First-principles data

With B2GP-PLYP-D3(BJ)//ωB97X-D3(BJ), we obtain for the gas-phase dissociative ionization e⁻ + RhH(PF3)4 → Rh(PF3)4⁺ + H + 2 e⁻ (remark: not checked against measurements) a thermochemical threshold at 0 K of 10.15 eV.

With CCSD(T)//ωB97X-D3(BJ), we obtain for the gas-phase dissociative electron attachment e⁻ + SnMe2Cl2 → SnMeCl2⁻ + CH3 (remark: not checked against measurements) a thermochemical threshold at 0 K of -0.22 eV.

With B2GP-PLYP-D3(BJ)//ωB97X-D3(BJ), we obtain for the gas-phase DEA reaction WSF + e⁻ → WS + F⁻ (remark: not checked against measurements; a ground state's spin is unsure; spin-contaminated) a thermochemical threshold at 0 K of 2.60 eV.

With ωB97M-V//ωB97X-D3(BJ), we obtain for the gas-phase DEA reaction SiF3(O2CH) + e⁻ → SiF2(O2CH) + F⁻ (remark: not checked against measurements) a thermochemical threshold at 0 K of 3.45 eV.